First-principles data

formula	case	theory	remark	result
clean (110) surface of tantalum	surface Ta atom (bonded to 10 Ta, and to Cl and Ta of the adsorbate; 0.1 Å above the adsorbate-free surface's top heavy atom; one of 2 alike) beside reacted TaCl5 (split into Cl3Ta (on Ta) and 2 × Cl (on Ta)), adsorbate coverage of 0.81 per nm²	r²SCAN on r²SCAN+rVV10 geometries	other products may be lower	Bader charge of Ta (ground state) 0.19 e; Bader charge of Ta (with the core hole, counting its charge) -0.56 e; range of the initial-state Ta 4f7/2 shifts over the like atoms (highest less lowest) 0.11 eV
bare, distorted (100) surface of cubic TaN	surface Ta atom (bonded to 5 N, and to Cl of the adsorbate; 0.7 Å below the adsorbate-free surface's top heavy atom; one of 2 alike) beside intact adsorbed WCl5, adsorbate coverage of 0.65 per nm²	r²SCAN on r²SCAN+rVV10 geometries	the thin slab distorts; the surface is metastable, as it has a lower form	Bader charge of Ta (ground state) 1.96 e; Bader charge of Ta (with the core hole, counting its charge) 1.46 e